{"compound": "YRuSi(1 0 0) slab", "space_group": "P4/nmm", "system": "18.7 Å film", "method": "DFT (r2SCAN)", "surface energy γ [J m⁻²]": 1.81}
{"compound": "BaGeAs2(1 1 0) slab", "space_group": "I-42d", "system": "13.2 Å film", "method": "DFT-LDA", "remark": "doubtful: it includes the strain energy of another functional's geometry", "surface energy γ [J m⁻²]": 0.54}
{"compound": "Al2BP3", "space_group": "Imm2", "system": "(100) surface, 5.4 Å film", "method": "HSE12s", "remark": "doubtful: it includes the strain energy of another functional's geometry", "surface energy γ [J m⁻²]": 1.08}
{"compound": "Y3AsS2", "space_group": "P-3m1", "system": "(11-20) surface, 9.8 Å film", "method": "DFT-LDA", "remark": "doubtful: it includes the strain energy of another functional's geometry", "surface energy γ [J m⁻²]": 1.37}
{"compound": "Ta4FeZn(1 0 1) slab", "space_group": "P4/mcc", "system": "5.8 Å film", "method": "HSE12", "remark": "doubtful: it includes the strain energy of another functional's geometry", "surface energy γ [J m⁻²]": 2.78}
{"compound": "RbInPo(0 0 1) slab", "space_group": "Cmcm", "system": "5.5 Å film", "method": "PET-MAD-S 1.6 (machine-learned potential)", "surface energy γ [J m⁻²]": 0.30}
{"compound": "RhPd2In6(0001) slab", "space_group": "P-3m1", "system": "10.8 Å film", "method": "DFT (r2SCAN)", "surface energy γ [J m⁻²]": 0.82}
{"compound": "SrRu2GeAs(1 0 0) slab", "space_group": "I4mm", "system": "4.2 Å film", "method": "MS-PBEl", "remark": "doubtful: it includes the strain energy of another functional's geometry", "surface energy γ [J m⁻²]": 1.53}
{"compound": "Cd2Zn2S3Se(11-20) slab", "space_group": "R3m", "system": "10.0 Å film", "method": "r²SCAN+D4", "surface energy γ [J m⁻²]": 0.52}
{"compound": "HfTa2Ge2", "space_group": "P4/mbm", "system": "(100) surface, 13.9 Å film", "method": "r²SCAN+SOC", "remark": "doubtful: it includes the strain energy of another functional's geometry", "surface energy γ [J m⁻²]": 2.36}
{"compound": "Ni3Fe(11-20) slab", "space_group": "R-3m", "system": "4.9 Å film", "method": "DFT (r2SCAN)", "surface energy γ [J m⁻²]": 2.46}
{"compound": "NaGaAs", "space_group": "C2/m", "system": "(001) surface, 21.3 Å film", "method": "DFT (PBEsol)", "surface energy γ [J m⁻²]": 0.23}
{"compound": "CsAuSe2S", "space_group": "C2/c", "system": "(001) surface, 14.1 Å film", "method": "PET-OMat-S (machine-learned potential)", "surface energy γ [J m⁻²]": 0.05}
{"compound": "Pt8Pd(1 1 0) slab", "space_group": "I4/mmm", "system": "17.6 Å film", "method": "PET-MAD-S 1.6 (machine-learned potential)", "surface energy γ [J m⁻²]": 1.90}
{"compound": "V3Mo2Ru(1 1 0) slab", "space_group": "P4/mmm", "system": "6.4 Å film", "method": "hybrid DFT (HSE06)", "remark": "doubtful: it includes the strain energy of another functional's geometry", "surface energy γ [J m⁻²]": 3.22}
{"compound": "Ba4PI5(1 0 0) slab", "space_group": "C2/m", "system": "10.1 Å film", "method": "DFT (r2SCAN)", "surface energy γ [J m⁻²]": 0.09}